Relaxed structures from a DFT study of Ta on Ga's site in GaAs (F-43m)

They can include metastable forms and reference structures, such as a clean host or a free molecule. Learned potentials proposed many of the starting structures, and made any amorphous part.

A periodic cell (As128Ga127Ta, charge +2), relaxed in DD-r2SCAN (8.6% exact exchange):
256
Lattice="-11.3151 11.3151 11.3151 11.3151 -11.3151 11.3151 11.3151 11.3151 -11.3151" pbc="T T T"
Ga 11.266 8.441 -8.44
Ga 8.44 11.266 -8.44
As 7.066 7.067 -7.066
As 12.736 7.066 -7.066
As 7.066 12.737 -7.066
As 9.897 9.898 -7.047
Ga 5.651 5.651 -5.651
Ga 11.304 5.651 -5.651
Ga 5.651 11.305 -5.651
Ga 8.471 8.471 -5.638
As 7.071 4.241 -4.241
As 12.728 4.244 -4.244
As 4.241 7.071 -4.241
As 9.899 7.069 -4.236
As 7.068 9.9 -4.236
As 4.244 12.729 -4.244
Ga 5.667 2.825 -2.825
Ga 11.312 2.83 -2.829
Ga 16.953 2.844 -2.844
Ga 2.824 5.667 -2.825
Ga 8.483 5.653 -2.823
Ga 14.137 5.662 -2.831
Ga 5.652 8.484 -2.823
Ga 11.311 8.485 -2.821
Ga 2.829 11.313 -2.829
Ga 8.484 11.312 -2.821
Ga 5.662 14.138 -2.831
Ga 2.843 16.953 -2.844
As 1.429 1.429 -1.429
As 7.081 1.415 -1.415
As 12.726 1.415 -1.415
As 18.362 1.417 -1.417
As 4.248 4.249 -1.421
As 9.902 4.243 -1.413
As 15.551 4.247 -1.415
As 1.415 7.081 -1.415
As 7.07 7.071 -1.414
As 12.728 7.072 -1.413
As 4.243 9.902 -1.413
As 9.899 9.9 -1.411
As 1.415 12.727 -1.415
As 7.072 12.729 -1.413
As 4.246 15.552 -1.415
As 1.417 18.362 -1.417
Ta 0 0 0
Ga 5.683 0 0
Ga 11.315 0 0
Ga 16.947 0 0
Ga 8.493 2.831 0.003
Ga 14.136 2.831 -0.003
Ga 2.874 2.875 0.049
Ga 0 5.683 0
Ga 5.663 5.664 0.011
Ga 11.315 5.658 0
Ga 2.83 8.494 0.003
Ga 8.485 8.486 0.002
Ga 0 11.315 0
Ga 5.657 11.315 0
Ga 2.83 14.137 -0.003
Ga 0 16.947 0
As 1.429 -1.429 1.429
As 7.081 -1.415 1.415
As 12.726 -1.415 1.416
As 18.362 -1.417 1.417
As -1.43 1.429 1.429
As 4.267 1.417 1.417
As 9.903 1.415 1.416
As 15.548 1.415 1.415
As 7.078 4.247 1.416
As 12.727 4.243 1.414
As 1.417 4.268 1.417
As -1.416 7.081 1.415
As 4.246 7.079 1.416
As 9.901 7.072 1.413
As 1.415 9.904 1.416
As 7.072 9.902 1.413
As -1.416 12.727 1.416
As 4.243 12.728 1.414
As 1.415 15.549 1.415
As -1.418 18.362 1.417
Ga 5.667 -2.825 2.825
Ga 11.312 -2.829 2.83
Ga 16.953 -2.844 2.844
Ga 8.493 0.003 2.831
Ga 14.136 -0.003 2.831
Ga 5.677 2.844 2.844
Ga 11.317 2.829 2.83
Ga 16.962 2.825 2.825
Ga -2.825 5.667 2.825
Ga 2.843 5.677 2.844
Ga 8.492 5.662 2.831
Ga 14.146 5.653 2.823
Ga 0.003 8.494 2.831
Ga 5.662 8.492 2.831
Ga 11.318 8.485 2.822
Ga -2.83 11.313 2.83
Ga 2.829 11.317 2.83
Ga 8.484 11.318 2.822
Ga -0.004 14.137 2.831
Ga 5.652 14.146 2.823
Ga -2.844 16.953 2.844
Ga 2.824 16.963 2.825
Ga 2.874 0.049 2.875
Ga 0.048 2.875 2.875
As 7.071 -4.241 4.242
As 12.728 -4.244 4.244
As 4.248 -1.421 4.249
As 9.902 -1.414 4.243
As 15.551 -1.415 4.247
As 7.078 1.415 4.247
As 12.727 1.414 4.243
As -1.422 4.249 4.249
As 4.248 4.249 4.249
As 9.901 4.244 4.244
As 15.559 4.241 4.242
As -4.242 7.071 4.242
As 1.415 7.079 4.247
As 7.073 7.074 4.244
As 12.73 7.069 4.237
As -1.414 9.902 4.243
As 4.244 9.901 4.244
As 9.899 9.9 4.234
As -4.245 12.729 4.244
As 1.413 12.728 4.243
As 7.068 12.731 4.237
As -1.416 15.552 4.247
As 4.241 15.559 4.242
As 1.417 1.417 4.268
Ga 8.49 8.49 5.648
Ga 5.651 -5.651 5.651
Ga 11.304 -5.651 5.652
Ga 2.824 -2.825 5.668
Ga 8.483 -2.823 5.653
Ga 14.137 -2.831 5.663
Ga 0 0 5.683
Ga 5.663 0.011 5.664
Ga 11.315 0 5.658
Ga -2.825 2.825 5.668
Ga 2.843 2.844 5.677
Ga 8.492 2.831 5.663
Ga 14.146 2.823 5.653
Ga -5.651 5.651 5.651
Ga 0.01 5.664 5.664
Ga 5.664 5.664 5.664
Ga 11.325 5.651 5.652
Ga -2.823 8.484 5.653
Ga 2.831 8.492 5.663
Ga -5.652 11.305 5.652
Ga 0 11.315 5.658
Ga 5.651 11.326 5.652
Ga -2.832 14.138 5.663
Ga 2.822 14.146 5.653
As 7.066 -7.066 7.067
As 12.736 -7.066 7.066
As 4.241 -4.241 7.071
As 9.899 -4.236 7.069
As 1.415 -1.415 7.082
As 7.07 -1.414 7.071
As 12.728 -1.413 7.072
As -1.416 1.415 7.082
As 4.246 1.415 7.079
As 9.901 1.413 7.072
As -4.242 4.241 7.071
As 1.415 4.247 7.079
As 7.073 4.244 7.074
As 12.73 4.236 7.069
As -7.067 7.067 7.067
As -1.414 7.071 7.071
As 4.244 7.074 7.074
As 9.893 7.066 7.066
As -4.237 9.9 7.069
As 1.412 9.902 7.072
As 7.066 9.894 7.066
As -7.067 12.737 7.066
As -1.413 12.729 7.072
As 4.236 12.731 7.069
Ga 11.266 -8.44 8.441
Ga 11.363 8.441 8.441
Ga -8.441 11.266 8.441
Ga 8.44 11.364 8.441
Ga 8.471 -5.638 8.471
Ga 5.652 -2.823 8.484
Ga 11.311 -2.821 8.485
Ga 2.83 0.003 8.494
Ga 8.485 0.002 8.486
Ga 0.003 2.831 8.494
Ga 5.662 2.831 8.493
Ga 11.318 2.821 8.485
Ga 8.49 5.648 8.49
Ga -2.823 5.653 8.484
Ga 2.831 5.662 8.493
Ga -5.639 8.471 8.471
Ga 0.002 8.486 8.486
Ga 5.647 8.49 8.49
Ga -2.822 11.312 8.485
Ga 2.821 11.318 8.485
As 9.897 -7.047 9.898
As 7.068 -4.236 9.9
As 4.243 -1.414 9.902
As 9.899 -1.411 9.9
As 1.415 1.415 9.904
As 7.072 1.413 9.902
As -1.414 4.243 9.902
As 4.244 4.244 9.901
As 9.899 4.234 9.9
As -4.237 7.069 9.9
As 1.412 7.072 9.902
As 7.066 7.066 9.894
As -7.048 9.898 9.898
As -1.412 9.9 9.9
As 4.233 9.9 9.9
As 9.886 9.886 9.886
Ga 8.44 -8.44 11.266
Ga 5.651 -5.651 11.305
Ga 2.829 -2.829 11.313
Ga 8.484 -2.821 11.312
Ga 0 0 11.315
Ga 5.657 0 11.315
Ga -2.83 2.829 11.313
Ga 2.829 2.83 11.317
Ga 8.484 2.821 11.318
Ga -5.652 5.651 11.305
Ga 0 5.658 11.315
Ga 5.651 5.651 11.326
Ga -8.441 8.441 11.266
Ga -2.822 8.485 11.312
Ga 2.821 8.485 11.318
Ga 8.44 8.441 11.364
As 7.066 -7.066 12.737
As 4.244 -4.244 12.729
As 1.415 -1.415 12.727
As 7.072 -1.413 12.729
As -1.416 1.415 12.727
As 4.243 1.414 12.728
As -4.245 4.244 12.729
As 1.413 4.243 12.728
As 7.068 4.236 12.731
As -7.067 7.066 12.737
As -1.413 7.072 12.729
As 4.236 7.069 12.731
Ga 5.662 -2.831 14.138
Ga 2.83 -0.003 14.137
Ga -0.004 2.831 14.137
Ga 5.652 2.823 14.147
Ga -2.832 5.662 14.138
Ga 2.822 5.653 14.146
As 1.415 1.415 15.549
As 4.246 -1.415 15.552
As -1.416 4.247 15.552
As 4.241 4.241 15.559
Ga 0 0 16.947
Ga 2.843 -2.844 16.953
Ga -2.844 2.844 16.953
Ga 2.824 2.825 16.963
As 1.417 -1.417 18.363
As -1.418 1.417 18.363

A periodic cell (As128Ga127Ta, charge +1, net moment 1 μB), relaxed in DD-r2SCAN (8.6% exact exchange):
256
Lattice="-11.3151 11.3151 11.3151 11.3151 -11.3151 11.3151 11.3151 11.3151 -11.3151" pbc="T T T"
Ga 11.287 8.465 -8.456
Ga 8.441 11.293 -8.443
As 7.068 7.07 -7.069
As 12.735 7.073 -7.066
As 9.894 9.9 -7.054
As 7.05 12.732 -7.052
Ga 5.654 5.654 -5.654
Ga 11.309 5.657 -5.654
Ga 8.477 8.477 -5.644
Ga 5.642 11.308 -5.643
Ga 8.483 14.138 -5.648
As 7.074 4.243 -4.244
As 12.728 4.245 -4.244
As 4.241 7.069 -4.241
As 9.9 7.071 -4.237
As 7.067 9.899 -4.237
As 4.235 12.73 -4.236
As 9.899 12.729 -4.236
Ga 11.313 2.83 -2.83
Ga 16.958 2.838 -2.838
Ga 2.827 5.658 -2.826
Ga 8.486 5.655 -2.825
Ga 14.139 5.661 -2.829
Ga 5.653 8.483 -2.824
Ga 11.313 8.487 -2.824
Ga 2.824 11.314 -2.824
Ga 8.483 11.313 -2.824
Ga 5.657 14.142 -2.828
Ga 2.834 16.968 -2.834
As 7.079 1.414 -1.415
As 12.727 1.415 -1.416
As 4.253 4.245 -1.419
As 9.902 4.243 -1.413
As 15.551 4.245 -1.415
As 1.415 7.072 -1.414
As 7.072 7.071 -1.413
As 12.728 7.073 -1.413
As 4.241 9.9 -1.413
As 9.899 9.901 -1.412
As 1.412 12.73 -1.412
As 7.07 12.73 -1.413
As 4.243 15.559 -1.414
As 1.414 18.382 -1.413
Ta 0 0 0
Ga 5.673 0 0
Ga 11.315 0 0
Ga 16.956 0 0
Ga 8.491 2.829 0.002
Ga 14.138 2.829 -0.002
Ga 2.862 2.852 0.025
Ga 19.767 2.852 -0.025
Ga 0 5.666 0
Ga 5.664 5.66 0.006
Ga 11.315 5.658 0
Ga 16.966 5.66 -0.006
Ga 2.829 8.487 0.002
Ga 8.486 8.487 0.002
Ga 0 11.315 0
Ga 5.655 11.315 0
Ga 2.829 14.143 -0.001
Ga 0 16.964 0
As 7.079 -1.414 1.416
As 12.727 -1.415 1.416
As 18.367 -1.416 1.421
As 4.263 1.416 1.421
As 9.903 1.415 1.416
As 15.55 1.414 1.416
As 1.414 4.248 1.413
As 7.078 4.245 1.416
As 12.727 4.243 1.414
As 18.376 4.245 1.42
As -1.415 7.072 1.415
As 4.243 7.072 1.414
As 9.901 7.073 1.413
As 1.412 9.9 1.413
As 7.07 9.901 1.413
As -1.413 12.73 1.413
As 4.241 12.73 1.413
As 1.415 15.558 1.415
As -1.415 18.382 1.413
As 1.458 -1.421 1.452
As 21.171 1.421 1.452
Ga 5.668 -2.824 2.831
Ga 11.313 -2.83 2.83
Ga 16.958 -2.838 2.838
Ga 8.491 0.002 2.832
Ga 14.138 -0.002 2.832
Ga 5.672 2.838 2.838
Ga 11.316 2.83 2.83
Ga 16.961 2.824 2.831
Ga -2.828 5.658 2.826
Ga 2.834 5.662 2.835
Ga 8.49 5.661 2.83
Ga 14.143 5.655 2.825
Ga 0.001 8.487 2.829
Ga 5.657 8.488 2.828
Ga 11.316 8.487 2.825
Ga -2.825 11.314 2.825
Ga 2.824 11.317 2.825
Ga 8.483 11.317 2.824
Ga -0.002 14.143 2.829
Ga 5.653 14.147 2.824
Ga -2.835 16.968 2.835
Ga 2.827 16.972 2.826
Ga 2.874 0.022 2.872
Ga 0.027 2.85 2.859
As 7.074 -4.243 4.244
As 12.728 -4.245 4.245
As 9.902 -1.415 4.245
As 15.551 -1.416 4.248
As 7.079 1.417 4.248
As 12.727 1.415 4.245
As -1.421 4.242 4.249
As 4.246 4.245 4.246
As 9.901 4.245 4.245
As 15.555 4.243 4.244
As -4.242 7.069 4.242
As 1.413 7.071 4.243
As 7.071 7.072 4.242
As 12.73 7.071 4.238
As -1.413 9.9 4.241
As 4.235 9.9 4.236
As 9.899 9.902 4.237
As -4.236 12.73 4.236
As 1.412 12.73 4.241
As 7.067 12.731 4.238
As -1.414 15.559 4.243
As 4.241 15.561 4.242
As 4.264 -1.417 4.263
As 1.42 1.415 4.261
Ga 8.483 8.492 5.649
Ga -5.643 11.308 5.643
Ga 5.642 11.322 5.643
Ga 5.654 -5.654 5.655
Ga 2.831 -2.823 5.667
Ga 8.487 -2.827 5.658
Ga 14.138 -2.832 5.662
Ga 0 0 5.672
Ga 5.672 0.007 5.672
Ga 11.315 0 5.66
Ga 2.837 2.838 5.671
Ga 8.491 2.832 5.662
Ga 14.142 2.827 5.658
Ga -5.655 5.654 5.655
Ga 0.005 5.658 5.661
Ga 5.66 5.661 5.661
Ga 11.32 5.657 5.654
Ga -2.824 8.483 5.653
Ga 2.827 8.488 5.657
Ga 0 11.315 5.655
Ga -2.828 14.142 5.657
Ga 2.823 14.147 5.653
As 7.068 -7.07 7.069
As 4.243 -4.243 7.074
As 9.901 -4.244 7.072
As 1.415 -1.413 7.079
As 7.079 -1.415 7.079
As 12.727 -1.415 7.074
As 4.247 1.416 7.078
As 9.902 1.415 7.074
As -4.244 4.243 7.074
As 1.415 4.244 7.078
As 7.073 4.246 7.074
As 12.728 4.244 7.072
As -7.069 7.07 7.069
As -1.414 7.07 7.071
As 4.24 7.072 7.071
As 9.894 7.073 7.066
As -4.236 9.899 7.067
As 1.412 9.9 7.07
As 7.05 9.898 7.052
As -7.051 12.732 7.052
As -1.413 12.73 7.07
As 4.236 12.732 7.067
As 9.894 12.73 7.055
Ga -8.441 11.293 8.443
Ga 8.441 11.337 8.443
Ga 8.48 -5.653 8.481
Ga 5.657 -2.827 8.487
Ga 11.313 -2.828 8.487
Ga 2.832 0.002 8.491
Ga 8.49 0.001 8.491
Ga 0.001 2.828 8.491
Ga 5.661 2.832 8.491
Ga 11.316 2.828 8.487
Ga -2.825 5.654 8.486
Ga 2.828 5.66 8.49
Ga 8.487 5.657 8.49
Ga -5.644 8.477 8.477
Ga 0.001 8.485 8.485
Ga 5.646 8.491 8.485
Ga 11.342 8.465 8.457
Ga -2.824 11.313 8.483
Ga 2.823 11.317 8.483
Ga -5.647 14.139 8.485
As 9.9 -7.067 9.902
As 7.071 -4.243 9.901
As 4.244 -1.414 9.902
As 9.902 -1.415 9.903
As 1.415 1.414 9.903
As 7.073 1.415 9.902
As -1.414 4.242 9.902
As 4.242 4.244 9.902
As 9.9 4.243 9.901
As -4.237 7.07 9.9
As 1.412 7.072 9.902
As 7.061 7.07 9.896
As -7.052 9.899 9.895
As -1.412 9.9 9.899
As 4.235 9.901 9.9
As 9.856 9.894 9.863
As -9.857 12.736 9.863
As 7.051 12.731 9.895
Ga 2.829 -2.829 11.314
Ga 8.485 -2.828 11.314
Ga 0 0 11.315
Ga 5.659 0 11.315
Ga -2.83 2.829 11.314
Ga 2.829 2.829 11.317
Ga 8.485 2.828 11.317
Ga -5.651 5.655 11.309
Ga 0 5.657 11.315
Ga 5.65 5.655 11.321
Ga -8.453 8.463 11.29
Ga -2.824 8.486 11.314
Ga 2.823 8.486 11.317
Ga 8.452 8.463 11.34
As 4.242 -4.244 12.729
As 1.415 -1.414 12.728
As 7.073 -1.415 12.728
As -1.416 1.414 12.728
As 4.244 1.414 12.728
As -4.243 4.244 12.729
As 1.413 4.242 12.729
As 7.071 4.243 12.729
As -7.062 7.07 12.735
As -1.413 7.072 12.729
As 4.236 7.07 12.731
Ga 5.661 -2.832 14.139
Ga 2.832 -0.002 14.139
Ga -0.002 2.828 14.14
Ga 5.657 2.827 14.143
Ga -2.829 5.66 14.14
Ga 2.824 5.654 14.145
As 4.247 -1.416 15.553
As 1.415 1.413 15.552
As -1.415 4.244 15.553
As 4.243 4.243 15.557
Ga 2.837 -2.838 16.96
Ga 0 0 16.958
Ga -2.838 2.838 16.96
Ga 2.831 2.823 16.964
Ga -0.006 5.658 16.969
As 1.42 -1.415 18.37
As 1.42 4.242 18.381
Ga -0.028 2.85 19.772

A periodic cell (As128Ga127Ta, net moment 2 μB), relaxed in DD-r2SCAN (8.6% exact exchange):
256
Lattice="-11.3151 11.3151 11.3151 11.3151 -11.3151 11.3151 11.3151 11.3151 -11.3151" pbc="T T T"
Ga 11.314 8.463 -8.463
Ga 8.463 11.315 -8.463
As 7.071 7.072 -7.072
As 12.732 7.056 -7.056
As 9.899 9.899 -7.068
As 7.056 12.733 -7.056
Ga 5.658 5.658 -5.658
Ga 8.485 8.486 -5.656
Ga 11.313 5.648 -5.648
Ga 5.648 11.313 -5.648
As 7.074 4.245 -4.244
As 12.729 4.238 -4.238
As 4.244 7.074 -4.244
As 9.9 7.071 -4.242
As 7.07 9.9 -4.242
As 4.237 12.73 -4.238
Ga 5.661 2.83 -2.83
Ga 11.314 2.825 -2.825
Ga 16.97 2.829 -2.829
Ga 2.829 5.662 -2.83
Ga 8.487 5.658 -2.828
Ga 14.142 5.657 -2.827
Ga 5.657 8.487 -2.828
Ga 11.315 8.486 -2.829
Ga 2.825 11.315 -2.825
Ga 8.485 11.315 -2.829
Ga 5.657 14.143 -2.828
Ga 2.829 16.971 -2.829
As 1.454 1.455 -1.455
As 7.072 1.414 -1.414
As 12.73 1.413 -1.413
As 18.383 1.416 -1.416
As 9.9 4.243 -1.413
As 15.556 4.244 -1.414
As 4.258 4.259 -1.418
As 1.414 7.072 -1.414
As 7.077 7.077 -1.415
As 12.728 7.072 -1.414
As 4.242 9.901 -1.414
As 9.902 9.902 -1.415
As 1.412 12.73 -1.413
As 7.072 12.729 -1.414
As 4.243 15.557 -1.414
As 1.415 18.383 -1.416
Ta 0 0 0
Ga 5.658 0 0
Ga 11.314 0 0
Ga 16.972 0 0
Ga 8.486 2.829 0
Ga 14.143 2.829 0
Ga 2.851 2.852 0
Ga 0 5.658 0
Ga 5.666 5.667 0.002
Ga 11.315 5.658 0
Ga 2.828 8.486 0
Ga 8.489 8.49 0.001
Ga -0.001 11.315 0
Ga 5.657 11.315 0
Ga 2.828 14.144 0
Ga -0.001 16.972 0
As 7.072 -1.414 1.415
As 12.73 -1.413 1.413
As 18.383 -1.416 1.416
As 4.246 1.416 1.416
As 9.899 1.413 1.413
As 15.557 1.414 1.415
As 1.415 4.247 1.416
As 7.073 4.244 1.415
As 12.729 4.243 1.414
As -1.415 7.072 1.415
As 4.244 7.073 1.415
As 9.901 7.072 1.414
As 1.412 9.9 1.413
As 7.072 9.901 1.414
As -1.414 12.73 1.413
As 4.242 12.729 1.414
As 1.414 15.558 1.415
As -1.416 18.383 1.416
As 1.454 -1.455 1.455
As -1.455 1.455 1.455
Ga 5.661 -2.83 2.83
Ga 11.314 -2.825 2.826
Ga 16.97 -2.83 2.83
Ga 8.486 0 2.829
Ga 14.143 0 2.829
Ga 5.659 2.83 2.83
Ga 11.315 2.825 2.826
Ga 16.968 2.83 2.83
Ga -2.831 5.662 2.83
Ga 2.829 5.659 2.83
Ga 8.487 5.657 2.828
Ga 14.142 5.658 2.828
Ga -0.001 8.486 2.829
Ga 5.657 8.487 2.828
Ga 11.315 8.486 2.829
Ga -2.826 11.315 2.826
Ga 2.825 11.316 2.826
Ga 8.485 11.315 2.829
Ga -0.001 14.144 2.829
Ga 5.657 14.143 2.828
Ga -2.83 16.971 2.83
Ga 2.829 16.968 2.83
Ga 2.851 0 2.852
Ga 0 2.852 2.852
As 7.074 -4.244 4.245
As 12.729 -4.238 4.238
As 9.9 -1.414 4.243
As 15.556 -1.415 4.244
As 1.415 1.416 4.247
As 7.073 1.415 4.244
As 12.729 1.414 4.243
As 4.242 4.243 4.243
As 9.9 4.238 4.238
As 15.555 4.244 4.245
As -4.245 7.074 4.245
As 1.414 7.073 4.244
As 7.07 7.071 4.241
As 12.729 7.071 4.242
As -1.414 9.901 4.243
As 4.237 9.9 4.238
As 9.9 9.901 4.243
As -4.238 12.73 4.238
As 1.413 12.729 4.243
As 7.07 12.73 4.242
As -1.415 15.557 4.244
As 4.244 15.556 4.245
As 4.258 -1.418 4.259
As -1.418 4.259 4.259
Ga 11.313 -5.648 5.648
Ga 11.316 5.648 5.648
Ga -5.649 11.313 5.648
Ga 5.648 11.317 5.648
Ga 5.658 -5.658 5.658
Ga 2.83 -2.83 5.662
Ga 8.487 -2.828 5.658
Ga 14.142 -2.828 5.658
Ga -0.001 0 5.658
Ga 5.666 0.002 5.667
Ga 11.315 0 5.658
Ga -2.831 2.83 5.662
Ga 2.829 2.829 5.659
Ga 8.487 2.828 5.658
Ga 14.142 2.828 5.658
Ga -5.659 5.658 5.658
Ga 0.001 5.667 5.667
Ga 5.656 5.657 5.657
Ga -2.828 8.487 5.658
Ga 2.827 8.487 5.658
Ga 8.484 8.485 5.653
Ga -0.001 11.315 5.658
Ga -2.828 14.143 5.658
Ga 2.827 14.143 5.658
As 7.071 -7.072 7.072
As 12.732 -7.056 7.056
As 4.244 -4.245 7.074
As 9.9 -4.242 7.071
As 1.414 -1.414 7.073
As 7.077 -1.415 7.077
As 12.728 -1.414 7.073
As -1.415 1.414 7.073
As 4.244 1.415 7.074
As 9.901 1.414 7.073
As -4.245 4.244 7.074
As 1.414 4.244 7.073
As 7.07 4.241 7.071
As 12.729 4.242 7.071
As -7.073 7.072 7.072
As -1.415 7.077 7.077
As 4.24 7.071 7.071
As 9.897 7.056 7.056
As -4.242 9.9 7.071
As 1.414 9.901 7.073
As 7.056 9.897 7.056
As -7.057 12.733 7.056
As -1.415 12.729 7.073
As 4.241 12.73 7.071
Ga 11.314 -8.463 8.463
Ga 8.485 -5.656 8.486
Ga 5.657 -2.828 8.488
Ga 11.314 -2.829 8.486
Ga 2.829 0 8.486
Ga 8.489 0 8.49
Ga -0.001 2.829 8.486
Ga 5.657 2.828 8.487
Ga 11.315 2.829 8.486
Ga -2.828 5.658 8.488
Ga 2.827 5.657 8.487
Ga 8.484 5.653 8.485
Ga -5.656 8.486 8.486
Ga 0 8.49 8.49
Ga 5.653 8.485 8.485
Ga 11.315 8.463 8.463
Ga -8.464 11.315 8.463
Ga -2.829 11.315 8.486
Ga 2.828 11.315 8.486
Ga 8.463 11.315 8.463
As 9.899 -7.068 9.899
As 7.07 -4.242 9.901
As 4.242 -1.414 9.901
As 9.902 -1.415 9.902
As 1.412 1.413 9.9
As 7.072 1.414 9.902
As -1.414 4.243 9.901
As 4.237 4.238 9.901
As 9.9 4.243 9.901
As -4.242 7.071 9.901
As 1.414 7.072 9.902
As 7.056 7.056 9.897
As -7.069 9.899 9.899
As -1.416 9.902 9.902
As 4.242 9.901 9.901
As 9.86 9.86 9.861
Ga 8.463 -8.463 11.315
Ga 5.648 -5.648 11.314
Ga 2.825 -2.826 11.315
Ga 8.485 -2.829 11.315
Ga -0.001 0 11.315
Ga 5.657 0 11.315
Ga -2.826 2.826 11.315
Ga 2.825 2.825 11.316
Ga 8.485 2.829 11.315
Ga -5.649 5.648 11.314
Ga 5.648 5.648 11.317
Ga -0.001 5.658 11.315
Ga -8.464 8.463 11.315
Ga -2.83 8.486 11.315
Ga 2.828 8.486 11.315
Ga 8.463 8.463 11.315
As 7.056 -7.056 12.733
As 4.237 -4.238 12.73
As 1.412 -1.413 12.73
As 7.072 -1.414 12.729
As -1.414 1.413 12.73
As 4.242 1.414 12.729
As -4.238 4.238 12.73
As 1.413 4.243 12.729
As 7.07 4.242 12.73
As -7.057 7.056 12.733
As -1.415 7.072 12.729
As 4.241 7.071 12.73
Ga 5.657 -2.828 14.143
Ga 2.828 0 14.144
Ga -0.001 2.829 14.144
Ga 5.657 2.828 14.143
Ga -2.828 5.657 14.143
Ga 2.827 5.658 14.143
As 4.244 -1.415 15.557
As 1.414 1.414 15.558
As -1.415 4.244 15.557
As 4.244 4.244 15.556
Ga 2.829 -2.829 16.971
Ga -0.001 0 16.972
Ga -2.83 2.829 16.971
Ga 2.829 2.83 16.968
As 1.415 -1.416 18.384
As -1.416 1.416 18.384
